First-principles data

At the GGA-PBE level, Co2Al3 (space group C2/m) (remark: doubtful: it includes the strain energy of another functional's geometry) shows a formation energy from the elements of -0.35 eV atom⁻¹.
At the r²SCAN level, In4BP5 (space group Cm) shows a formation energy from the elements of -0.21 eV atom⁻¹.
At the GGA-PBE level, Ba4HF3Cl4 (space group I-42m) shows a formation energy from the elements of -2.86 eV atom⁻¹.
At the GGA-PBE level, VPtNi (space group Pmmm) (remark: doubtful: it includes the strain energy of another functional's geometry) shows a formation energy from the elements of -0.41 eV atom⁻¹.
According to PET-OMat-S (machine-learned potential), Ge2STe (space group Cm) has a formation energy from the elements of -0.14 eV atom⁻¹.
According to PBEsol+D3(BJ), InAlO3 (space group Cm) (remark: doubtful: it includes the strain energy of another functional's geometry) has a formation energy from the elements of -2.24 eV atom⁻¹.
At the LDA level, GaAlNP (space group P2221) shows a formation energy from the elements of -0.65 eV atom⁻¹.
According to PET-OMat-S (machine-learned potential), Nb5W3C8 (space group I4/mmm) has a formation energy from the elements of -0.23 eV atom⁻¹.
At the PET-OMat-S (machine-learned potential) level, MgMn6Al3As3 (space group P-6m2) shows a formation energy from the elements of -0.20 eV atom⁻¹.
At the GGA-PBE level, Cd6SeS2Te3 (space group P31m) shows a formation energy from the elements of -0.59 eV atom⁻¹.
At the GGA-PBEsol level, TlGa3Al4 (space group R-3m) shows a formation energy from the elements of 0.13 eV atom⁻¹.
According to LDA, zirconium tetrachloride (space group P2/c) (remark: doubtful: it includes the strain energy of another functional's geometry) has a formation energy from the elements of -1.99 eV atom⁻¹. As measured, ZrCl4 (P2/c) has a formation enthalpy of -981 kJ/mol (298 K).
At the GGA-PBEsol level, SnHfSi2O8 (space group P-1) shows a formation energy from the elements of -2.61 eV atom⁻¹.
According to GGA-PBE, GST (space group P-1) (remark: doubtful: it includes the strain energy of another functional's geometry) has a formation energy from the elements of -0.05 eV atom⁻¹. Experimentally, Ge2Sb2Te5 (layered tetradymite-like, P-3m1) has a formation enthalpy of -96.16 kJ/mol (298 K, silver-saturated, extrapolated from 455-505 K, EMF of galvanic cells).
According to GGA-PBEsol, GaVC2 (space group P63mc) (remark: doubtful) has a formation energy from the elements of 0.46 eV atom⁻¹.
According to PBE+D3, Zn6S5Se (space group P-4m2) (remark: doubtful: it includes the strain energy of another functional's geometry) has a formation energy from the elements of -0.86 eV atom⁻¹.
At the GGA-PBE level, Cd2ZnSeTe2 (space group P3m1) (remark: doubtful: it includes the strain energy of another functional's geometry) shows a formation energy from the elements of -0.48 eV atom⁻¹.
At the GGA-PBEsol level, W3Ge2Si4 (space group C2/m) (remark: doubtful: it includes the strain energy of another functional's geometry) shows a formation energy from the elements of -0.21 eV atom⁻¹.
According to rSCAN, Ga5P2As3 (space group Imm2) (remark: doubtful: it includes the strain energy of another functional's geometry) has a formation energy from the elements of -0.48 eV atom⁻¹.
According to GGA-PBE, NbRu2Ti (space group Fm-3m) (remark: doubtful: it includes the strain energy of another functional's geometry) has a formation energy from the elements of -0.46 eV atom⁻¹.
According to GGA-PBE, CoNiCu (space group Imm2) has a formation energy from the elements of 0.09 eV atom⁻¹.
According to PET-OMat-S (machine-learned potential), a free-standing 2D crystal of In6TeS5 has a formation energy from the elements of -0.50 eV atom⁻¹.
At the optB88-vdW level, RbNaS3 (space group Cmc21) shows a formation energy from the elements of -1.05 eV atom⁻¹.
At the SevenNet-l3i5 (machine-learned potential) level, K3Cl2Br (space group Immm) shows a formation energy from the elements of -1.95 eV atom⁻¹.
At the r²SCAN level, Ta4InTe4Se4 (space group F-43m) shows a formation energy from the elements of -0.66 eV atom⁻¹.
According to PET-OMat-S (machine-learned potential), Nb3Bi (space group Pm-3n) has a formation energy from the elements of 0.06 eV atom⁻¹.
At the SevenNet-0 (machine-learned potential) level, KLaTi2O6 (space group I-42m) shows a formation energy from the elements of -3.05 eV atom⁻¹.
At the TPSS level, CaPbTe2 (space group R-3m) (remark: doubtful: it includes the strain energy of another functional's geometry) shows a formation energy from the elements of -1.05 eV atom⁻¹.
At the GGA-PBEsol level, HfW2ZrSi4 (space group Pm) shows a formation energy from the elements of -0.46 eV atom⁻¹.
At the PBE+D3(BJ) level, MgI2O6 (space group P3) (remark: doubtful) shows a formation energy from the elements of -0.91 eV atom⁻¹.
According to GGA-PBEsol, CaZn2Sb2 (space group P-3m1) has a formation energy from the elements of -0.44 eV atom⁻¹.
According to GGA-PBEsol, GaAl2PAs2 (space group P3m1) has a formation energy from the elements of -0.43 eV atom⁻¹.